DFT results

ScNbPd14 [P4/mmm], neutral Pd vacancy (site 4 of 5), 32-atom cell
functional: HSE06 hybrid DFT
density of states within about 0.4 eV of the Fermi level: 0.543 states/eV per atom

Nb₃Ru₅B₂ [P4/mbm], Va(Ru)⁰ (4-fold site), 40-atom cell
functional: r²SCAN+rVV10
density of states within about 0.4 eV of the Fermi level: 0.281 states/eV per atom

NiCuAl₃ [P3m1], Fe(Ni), 16.7% Fe
functional: MS-PBEl
density of states within about 0.4 eV of the Fermi level: 0.225 states/eV per atom

ZrMo₃S₆Te₂ [P3m1], Mo(Te)⁰ (site 1 of 2), 36-atom cell
functional: rev-vdW-DF2
density of states within about 0.4 eV of the Fermi level: 0.406 states/eV per atom

PtNi2CuAl4 [Pmmm], neutral Cu-on-Ni antisite (site 2 of 2), 32-atom cell
functional: r²SCAN+rVV10
density of states within about 0.4 eV of the Fermi level: 0.288 states/eV per atom

La₅Ru₂Ga [Fmmm], Zn(Ga), 1 in 4
functional: rev-vdW-DF2
density of states within about 0.4 eV of the Fermi level: 0.880 states/eV per atom

ZrMo₂N₃ [P6₃/mcm], Va(Mo)⁰, 36-atom cell
functional: SCAN+rVV10
density of states within about 0.4 eV of the Fermi level: 0.377 states/eV per atom

hexagonal YSi₂, In(Y), 1 in 8
functional: AM05
density of states within about 0.4 eV of the Fermi level: 0.509 states/eV per atom

Mg₃AlB₈ [P6/mmm], Al(Mg)⁰ (site 1 of 2), 48-atom cell
functional: optB88-vdW
density of states within about 0.4 eV of the Fermi level: 0.171 states/eV per atom

RaMn₂Bi₂ [I4/mmm]
functional: DFT-LDA
density of states within about 0.4 eV of the Fermi level: 0.453 states/eV per atom
largest spin moment on one atom: 3.532 μB

Sr₂Ir₃AgSn₄ [P-4m2], Ag(Sn)⁰ (site 1 of 3), 30-atom cell
functional: HISS
density of states within about 0.4 eV of the Fermi level: 0.471 states/eV per atom

Mn2Au3Al [P4mm]
functional: DFT (PBEsol)
density of states within about 0.4 eV of the Fermi level: 0.572 states/eV per atom
spin polarisation near the Fermi level: -44.98 %
largest spin moment on one atom: 3.940 μB

TaTcIrAl [F-43m], Nb(Ta), 25% Nb
functional: r2SCAN meta-GGA
density of states within about 0.4 eV of the Fermi level: 0.051 states/eV per atom

BaPtBiO₆ [P312], Hᵢ⁰, 27-atom cell
functional: optB86b-vdW
density of states within about 0.4 eV of the Fermi level: 0.559 states/eV per atom

Ir2NiCu2Al3 [Cmm2]
functional: r²SCAN+rVV10+SOC
density of states within about 0.4 eV of the Fermi level: 0.493 states/eV per atom

FeCo₂Ni₂ [I4mm], Au(Ni) (next to 4 Fe and 8 Ni), 25% Au
functional: r2SCAN meta-GGA
density of states within about 0.4 eV of the Fermi level: 0.811 states/eV per atom
spin polarisation near the Fermi level: -66.26 %
net spin moment of the cell: 15.11 μB
largest spin moment on one atom: 3.005 μB

TaWMo₂N₄ [C2], Ta(Mo)⁰ (site 2 of 2), 24-atom cell
functional: mBEEF
density of states within about 0.4 eV of the Fermi level: 0.467 states/eV per atom

CaYPd₆ [P4/mmm]
functional: HSE06 hybrid DFT
density of states within about 0.4 eV of the Fermi level: 0.357 states/eV per atom

Au₅AgGa₂ [I4/mcm]
functional: HSE06 hybrid DFT
density of states within about 0.4 eV of the Fermi level: 0.198 states/eV per atom

LaCoPdP₂ [Cmme], In(Pd), 1 in 6
functional: HSE06 hybrid DFT
density of states within about 0.4 eV of the Fermi level: 0.272 states/eV per atom

YZn₂Al₂ [I4/mmm], In(Al), 1 in 10
functional: OFR2
density of states within about 0.4 eV of the Fermi level: 0.274 states/eV per atom

TaWC [P-3m1], Nb(Ta) (site 2 of 2), 6.25% Nb
functional: r²SCAN-L
density of states within about 0.4 eV of the Fermi level: 0.358 states/eV per atom

V₂MoSi₂ [P4/mbm]
functional: DFT-LDA
density of states within about 0.4 eV of the Fermi level: 0.845 states/eV per atom

Ir5Ge7 [I4mm], neutral Ir-on-Ge antisite (site 3 of 3), 36-atom cell
functional: DFT (PBEsol)
density of states within about 0.4 eV of the Fermi level: 0.403 states/eV per atom